We ran r²SCAN+rVV10 on HF on GaN(101̄0) with NH₂ on all top Ga sites and H on all top N sites, one per site (coverage 1.01 per nm², intact) (remark: at best metastable, as a reacted form is lower in r2SCAN+rVV10) and found that its energy cost of deforming the surface to its adsorbed geometry is 0.32 eV, its energy cost of distorting the adsorbate from its free geometry to its adsorbed geometry is 0.30 eV, its interaction energy of the deformed adsorbate and surface is -1.27 eV, its nonlocal correlation contribution to the adsorption energy (dispersion) is -0.08 eV, its ΔZPE of adsorption is 0.05 eV and its highest adsorbate harmonic frequency is 1969 cm^-1. We ran r²SCAN+rVV10 on adsorbed TiCl₄ on a bare monoclinic ZrO₂ (1̄11) surface (coverage 0.75 per nm², intact) and found that its energy cost of deforming the surface to its adsorbed geometry is 1.91 eV, its energy cost of distorting the adsorbate from its free geometry to its adsorbed geometry is 2.49 eV, its interaction energy of the deformed adsorbate and surface is -7.45 eV, its nonlocal correlation contribution to the adsorption energy (dispersion) is -0.59 eV, its ΔZPE of adsorption is 0.03 eV and its highest adsorbate harmonic frequency is 808 cm^-1. When adsorbed HfCl₄ on bare Ru(0001) (coverage 0.99 per nm², intact) is calculated with r²SCAN+rVV10, the energy cost of deforming the surface to its adsorbed geometry is 0.16 eV, the energy cost of distorting the adsorbate from its free geometry to its adsorbed geometry is 2.81 eV, the interaction energy of the deformed adsorbate and surface is -5.88 eV, the nonlocal correlation contribution to the adsorption energy (dispersion) is -0.81 eV, the ΔZPE of adsorption is 0.02 eV and the highest adsorbate harmonic frequency is 356 cm^-1. We ran r²SCAN+rVV10 on Hf(NMe2)4 adsorbed on bare Ge(100), with buckled dimers (p(2×2)) (coverage 0.78 per nm², intact) and found that its energy cost of deforming the surface to its adsorbed geometry is 0.57 eV, its energy cost of distorting the adsorbate from its free geometry to its adsorbed geometry is 2.38 eV, its interaction energy of the deformed adsorbate and surface is -5.87 eV and its nonlocal correlation contribution to the adsorption energy (dispersion) is -0.89 eV. We ran r²SCAN+rVV10 on PCl₃ adsorbate on the (0001) surface of α-quartz SiO₂ with a geminal silanol coverage of 9.7 per nm² (coverage 0.70 per nm², intact) and found that its energy cost of deforming the surface to its adsorbed geometry is 0.01 eV, its energy cost of distorting the adsorbate from its free geometry to its adsorbed geometry is 0.00 eV, its interaction energy of the deformed adsorbate and surface is -0.37 eV, its nonlocal correlation contribution to the adsorption energy (dispersion) is -0.22 eV, its ΔZPE of adsorption is 0.01 eV and its highest adsorbate harmonic frequency is 499 cm^-1. When SiMe3(NHSiMe3) adsorbed on bare Si(100), with buckled dimers (p(2×2)) (coverage 0.85 per nm², intact) is calculated with r²SCAN+rVV10 (remark: at best metastable, as a reacted form is lower in r2SCAN+rVV10), the energy cost of deforming the surface to its adsorbed geometry is 0.66 eV, the energy cost of distorting the adsorbate from its free geometry to its adsorbed geometry is 0.73 eV, the interaction energy of the deformed adsorbate and surface is -2.52 eV and the nonlocal correlation contribution to the adsorption energy (dispersion) is -0.61 eV. When adsorbed HCl on bare Ir(111) (coverage 0.98 per nm², intact) is calculated with r²SCAN+rVV10 (remark: at best metastable, as a reacted form is lower in r2SCAN+rVV10), the energy cost of deforming the surface to its adsorbed geometry is 0.03 eV, the energy cost of distorting the adsorbate from its free geometry to its adsorbed geometry is 0.00 eV, the interaction energy of the deformed adsorbate and surface is -0.37 eV, the nonlocal correlation contribution to the adsorption energy (dispersion) is -0.20 eV, the ΔZPE of adsorption is 0.03 eV and the highest adsorbate harmonic frequency is 2805 cm^-1. When atomic H adsorbed on bare ZrN(100) (coverage 0.73 per nm²) is calculated with r²SCAN+rVV10 (remark: the program warned about an electronic state), the energy cost of deforming the surface to its adsorbed geometry is 0.37 eV, the interaction energy of the deformed adsorbate and surface is -3.03 eV, the nonlocal correlation contribution to the adsorption energy (dispersion) is 0.00 eV, the ΔZPE of adsorption is 0.14 eV and the highest adsorbate harmonic frequency is 1419 cm^-1. We ran r²SCAN+rVV10 on MeSH adsorbed on amorphous Si2N2O with 1.7 NH2, 3.4 OH and 3.4 NH per nm² (coverage 0.85 per nm², intact) (remark: one small patch, and a learned potential made the glass; the surface is metastable, as it has a lower form) and found that its energy cost of deforming the surface to its adsorbed geometry is 0.04 eV, its energy cost of distorting the adsorbate from its free geometry to its adsorbed geometry is 0.01 eV, its interaction energy of the deformed adsorbate and surface is -0.60 eV, its nonlocal correlation contribution to the adsorption energy (dispersion) is -0.21 eV, its ΔZPE of adsorption is 0.03 eV and its highest adsorbate harmonic frequency is 3146 cm^-1. When AlMe3 adsorbed on bare TiN(111), ending in Ti (coverage 1.08 per nm², intact) is calculated with r²SCAN+rVV10 (remark: the program warned about an electronic state; the slab's magnetism is unchecked; the slab's magnetism is probably much exaggerated; at best metastable, as a reacted form is lower in r2SCAN+rVV10), the energy cost of deforming the surface to its adsorbed geometry is 0.15 eV, the energy cost of distorting the adsorbate from its free geometry to its adsorbed geometry is 2.95 eV, the interaction energy of the deformed adsorbate and surface is -6.10 eV and the nonlocal correlation contribution to the adsorption energy (dispersion) is -0.53 eV. We ran r²SCAN+rVV10 on 1,2,4-triazole adsorbed on bare RuO2(110) (coverage 0.85 per nm², intact) (remark: the slab's magnetism is unchecked; the slab's magnetism is probably much exaggerated) and found that its energy cost of deforming the surface to its adsorbed geometry is 0.17 eV, its energy cost of distorting the adsorbate from its free geometry to its adsorbed geometry is 0.12 eV, its interaction energy of the deformed adsorbate and surface is -2.46 eV and its nonlocal correlation contribution to the adsorption energy (dispersion) is -0.34 eV. We ran r²SCAN+rVV10 on MeOH adsorbed on bare β-Mo2N(001) (coverage 0.69 per nm², intact) (remark: the surface is metastable, as it has a lower form) and found that its energy cost of deforming the surface to its adsorbed geometry is 0.06 eV, its energy cost of distorting the adsorbate from its free geometry to its adsorbed geometry is 0.02 eV, its interaction energy of the deformed adsorbate and surface is -1.14 eV, its nonlocal correlation contribution to the adsorption energy (dispersion) is -0.23 eV, its ΔZPE of adsorption is 0.06 eV and its highest adsorbate harmonic frequency is 3700 cm^-1. When WF₆ adsorbed at the fluorinated (1̄11) face of monoclinic HfO₂, 18.3 F per square nanometre (coverage 0.76 per nm², intact) is calculated with r²SCAN+rVV10 (remark: the surface is metastable, as it has a lower form; a bond of the surface opens), the energy cost of deforming the surface to its adsorbed geometry is 0.23 eV, the energy cost of distorting the adsorbate from its free geometry to its adsorbed geometry is 0.10 eV, the interaction energy of the deformed adsorbate and surface is -0.85 eV and the nonlocal correlation contribution to the adsorption energy (dispersion) is -0.34 eV. When AlCl₃/diamond(100)-2×1 (bare, symmetric dimers) (coverage 0.99 per nm², intact) is calculated with r²SCAN+rVV10 (remark: a lower magnetic state wasn't used; partly dissociated, with a bond stretched by over 18%), the energy cost of deforming the surface to its adsorbed geometry is 1.01 eV, the energy cost of distorting the adsorbate from its free geometry to its adsorbed geometry is 1.64 eV, the interaction energy of the deformed adsorbate and surface is -4.93 eV, the nonlocal correlation contribution to the adsorption energy (dispersion) is -0.46 eV, the ΔZPE of adsorption is 0.03 eV and the highest adsorbate harmonic frequency is 588 cm^-1. When atomic N adsorbed on fluorinated anatase TiO2(101), with 5.2 terminal F and 5.2 bridging F per nm² (coverage 0.86 per nm²) is calculated with r²SCAN+rVV10 (remark: a bond of the surface opens), the energy cost of deforming the surface to its adsorbed geometry is 3.82 eV, the interaction energy of the deformed adsorbate and surface is -4.85 eV, the nonlocal correlation contribution to the adsorption energy (dispersion) is -0.13 eV, the ΔZPE of adsorption is 0.11 eV and the highest adsorbate harmonic frequency is 1331 cm^-1. When the Cl adatom on a bare rutile-SnO₂(110) slab (coverage 0.78 per nm²) is calculated with r²SCAN+rVV10, the energy cost of deforming the surface to its adsorbed geometry is 0.69 eV, the interaction energy of the deformed adsorbate and surface is -2.41 eV, the nonlocal correlation contribution to the adsorption energy (dispersion) is -0.18 eV, the ΔZPE of adsorption is 0.03 eV and the highest adsorbate harmonic frequency is 278 cm^-1. We ran r²SCAN+rVV10 on Ta(NtBu)(NEt2)3 adsorbed on bare Cu2O(111) (coverage 0.81 per nm², intact) (remark: the surface is metastable, as it has a lower form) and found that its energy cost of deforming the surface to its adsorbed geometry is 0.74 eV, its energy cost of distorting the adsorbate from its free geometry to its adsorbed geometry is 1.79 eV, its interaction energy of the deformed adsorbate and surface is -5.34 eV and its nonlocal correlation contribution to the adsorption energy (dispersion) is -1.41 eV. When CH₄/a-Si₃N₄ (4.3 NH₂ nm⁻², 4.3 NH nm⁻²) (coverage 0.86 per nm², intact) is calculated with r²SCAN+rVV10 (remark: one small patch, and a learned potential made the glass; the surface is metastable, as it has a lower form), the energy cost of deforming the surface to its adsorbed geometry is 0.00 eV, the energy cost of distorting the adsorbate from its free geometry to its adsorbed geometry is 0.00 eV, the interaction energy of the deformed adsorbate and surface is -0.20 eV, the nonlocal correlation contribution to the adsorption energy (dispersion) is -0.12 eV, the ΔZPE of adsorption is 0.03 eV and the highest adsorbate harmonic frequency is 3134 cm^-1. When the TMCS/Ta(110) adsorption system with a bare substrate surface (coverage 0.81 per nm², intact) is calculated with r²SCAN+rVV10 (remark: at best metastable, as a reacted form is lower in r2SCAN+rVV10), the energy cost of deforming the surface to its adsorbed geometry is 0.12 eV, the energy cost of distorting the adsorbate from its free geometry to its adsorbed geometry is 0.25 eV, the interaction energy of the deformed adsorbate and surface is -1.28 eV and the nonlocal correlation contribution to the adsorption energy (dispersion) is -0.46 eV. We ran r²SCAN+rVV10 on H₂S adsorbed on bare 4H-SiC(112̄0) (coverage 0.93 per nm², intact) (remark: at best metastable, as a reacted form is lower in r2SCAN+rVV10) and found that its energy cost of deforming the surface to its adsorbed geometry is 0.16 eV, its energy cost of distorting the adsorbate from its free geometry to its adsorbed geometry is 0.01 eV, its interaction energy of the deformed adsorbate and surface is -1.35 eV, its nonlocal correlation contribution to the adsorption energy (dispersion) is -0.19 eV, its ΔZPE of adsorption is 0.10 eV and its highest adsorbate harmonic frequency is 2601 cm^-1. We ran r²SCAN+rVV10 on SiMe4 adsorbed on amorphous Al2O3 with 7.2 OH per nm² (coverage 0.90 per nm², intact) (remark: one small patch, and a learned potential made the glass; the surface is metastable, as it has a lower form) and found that its energy cost of deforming the surface to its adsorbed geometry is 0.02 eV, its energy cost of distorting the adsorbate from its free geometry to its adsorbed geometry is 0.03 eV, its interaction energy of the deformed adsorbate and surface is -0.61 eV and its nonlocal correlation contribution to the adsorption energy (dispersion) is -0.35 eV. We ran r²SCAN+rVV10 on Hf(NEtMe)4 adsorbed on hydroxylated bixbyite Y2O3(111), with 3.1 bridging OH per nm² (coverage 0.52 per nm², intact) (remark: at best metastable, as a reacted form is lower in r2SCAN+rVV10; a bond of the surface opens) and found that its energy cost of deforming the surface to its adsorbed geometry is 0.94 eV, its energy cost of distorting the adsorbate from its free geometry to its adsorbed geometry is 1.81 eV, its interaction energy of the deformed adsorbate and surface is -4.97 eV and its nonlocal correlation contribution to the adsorption energy (dispersion) is -1.12 eV. We ran r²SCAN+rVV10 on SiHCl3 adsorbed on fluorinated β-Ga2O3(010), with 2.9 terminal F and 8.7 bridging F per nm² (coverage 0.73 per nm², intact) (remark: the surface is metastable, as it has a lower form; at best metastable, as a reacted form is lower in r2SCAN+rVV10) and found that its energy cost of deforming the surface to its adsorbed geometry is 0.83 eV, its energy cost of distorting the adsorbate from its free geometry to its adsorbed geometry is 1.46 eV, its interaction energy of the deformed adsorbate and surface is -3.19 eV, its nonlocal correlation contribution to the adsorption energy (dispersion) is -0.41 eV, its ΔZPE of adsorption is 0.04 eV and its highest adsorbate harmonic frequency is 2245 cm^-1. When TiBr4 adsorbed on bare Rh(111) (coverage 1.01 per nm², intact) is calculated with r²SCAN+rVV10 (remark: partly dissociated, with a bond stretched by over 18%), the energy cost of deforming the surface to its adsorbed geometry is 0.27 eV, the energy cost of distorting the adsorbate from its free geometry to its adsorbed geometry is 3.91 eV, the interaction energy of the deformed adsorbate and surface is -8.05 eV, the nonlocal correlation contribution to the adsorption energy (dispersion) is -1.02 eV, the ΔZPE of adsorption is 0.00 eV and the highest adsorbate harmonic frequency is 301 cm^-1.